Computed values

| Crystal | Symmetry | System | Theory | Surface energy [J/m²] |
|---|---|---|---|---|
| Sn3P4 | R-3m | (11-20) surface, 4.1 Å film | r²SCAN+D3(BJ)-ATM | 0.56 |
| Y3PtAl3Ge2 | P-62m, hexagonal | (10-10)-oriented surface, 6.0-Å-thick slab | DFT (PBEsol) | 1.29 |